DFT results

| Compound | Symmetry | System | Functional | Remark | Result |
|---|---|---|---|---|---|
| Au<sub>3</sub>Ag | No. 25 | pressurized to 3 GPa | DFT-PBEsol | - | average volume per atom 16.6 Å^3/atom |
| Al<sub>3</sub>NP<sub>2</sub> | No. 115 | -1.5% [001] uniaxial strain | r²SCANh | - | average volume per atom 16.3 Å^3/atom |
| Sc3Sb2Se | Immm | - | HSEsol | - | lowest Γ-point phonon frequency excluding acoustic modes (imaginary reported as negative) 66.74 cm-1 |
| YPt<sub>2</sub>Ag | No. 139 | - | PET-OMAD-S (machine-learned potential) | - | B<sub>0</sub> 145 GPa |
| Al<sub>2</sub>GaP<sub>3</sub>Ge<sub>3</sub>S<sub>3</sub> | No. 157 | - | DFT (LDA) | - | hole effective mass (harmonic mean over directions) 0.312 m₀; AlPGeS–GaPGeS mixing energy (P3m1 endmembers as reference) -2.711 meV per atom; frequency of the highest optical mode at Γ in the computed cell 441.9 cm-1 |
| Zr<sub>2</sub>VAl<sub>3</sub> | No. 166 | - | PET-OMat-S (machine-learned potential) | - | polycrystalline shear modulus in the Voigt-Reuss-Hill approximation 67.04 GPa; VRH-averaged elastic modulus E 165.7 GPa; elastic stiffness c11 187.1 GPa; elastic stiffness c12 60.44 GPa; elastic stiffness c13 64.50 GPa; elastic stiffness c33 188.0 GPa |
| Ba<sub>2</sub>Cu<sub>2</sub>In | No. 71 | - | DFT-r2SCAN | doubtful: two programs disagree under PBEsol | average nearest-neighbor distance 2.986 Å; c 9.993 Å |
| Ru<sub>3</sub>Zn | No. 187 | biaxial ε<sub>∥</sub> = +1%, (10-10) plane | PET-OMat-S (machine-learned potential) | - | strain energy 3.488 meV per atom; mean in-plane stress σ<sub>∥</sub> (positive = tensile) 3.951 GPa |
| half-Heusler ScPdSb | - | - | PET-OMat-S (machine-learned potential) | - | formation enthalpy -1.01 eV atom⁻¹ |
| RuCu<sub>3</sub>Al<sub>4</sub> | No. 123 | - | DFT-HSE06 | - | formation enthalpy -0.42 eV atom⁻¹ |
| Cd<sub>4</sub>SbAsI<sub>2</sub> | No. 82 | - | DFT-PBEsol | without LO-TO splitting | highest phonon wavenumber at q = 0 (without LO–TO splitting) 231 cm-1 |
| FeMn<sub>4</sub>Ge<sub>3</sub> | No. 123 | - | DFT-PBEsol | - | ρ 8.594 g/cm3; average nearest-neighbor distance 2.485 Å; a 2.968 Å; c 10.82 Å; average distance from the Mn site to its 14 nearest neighbors 2.662 Å |
| Y2SbO2 | I4/mmm | - | DFT-HSE06 | - | B<sub>0</sub> 79 GPa |
| Sr<sub>3</sub>Sc<sub>2</sub>O<sub>6</sub> | No. 139 | - | SevenNet-0 (machine-learned potential) | without LO-TO splitting | highest phonon wavenumber at q = 0 (without LO–TO splitting) 639 cm-1 |
| NaLiCl2 | Amm2 | - | DFT-HSE06 | doubtful: the cell and its end members may not have kept one structure | LiCl–NaCl mixing energy (P63/mmc endmembers as reference) 44.93 meV per atom |
| WAuSe<sub>4</sub> | No. 10 | - | DFT-HSE06 | - | density of electronic states g(E) within roughly 0.4 eV on either side of the Fermi level 0.329 states/eV per atom; frequency of the highest optical mode at Γ in the computed cell 236.7 cm-1 |
| InGaAl2N4 | R-3m | -1% uniaxial strain along [0001] | DFT-r2SCAN | - | average volume per atom 9.6 Å^3/atom |
| Ba<sub>4</sub>PBiO | No. 107 | - | rSCAN | doubtful: it includes the strain energy of another functional's geometry | formation enthalpy -1.68 eV atom⁻¹ |
| Ca<sub>4</sub>SSe<sub>3</sub> | No. 65 | biaxial ε<sub>∥</sub> = -2.4%, (001) plane | DFT-PBEsol | without LO-TO splitting | highest phonon wavenumber at q = 0 (without LO–TO splitting) 275 cm-1 |
| KIBr2 | P63/mmc | - | DFT-HSE06 | - | B<sub>0</sub> 8 GPa |
| AlGaSeS | Pm | - | PET-OMat-S+D3(BJ) (machine-learned potential) | - | formation enthalpy -0.73 eV atom⁻¹ |
| TaRh<sub>2</sub> | No. 65 | biaxial ε<sub>∥</sub> = +0.8%, (001) plane | DFT-PBEsol | - | lowest Γ-point phonon frequency excluding acoustic modes (imaginary reported as negative) 91.40 cm-1 |
| Pd<sub>2</sub>PtAl | No. 123 | - | PET-OMat-S (machine-learned potential) | - | B<sub>0</sub> 177 GPa |
| TaIrCoAl | No. 160 | biaxial ε<sub>∥</sub> = -3%, (110) plane | PBEsol+SOC | - | magnetic moment 0.00 Bohr magnetons per atom |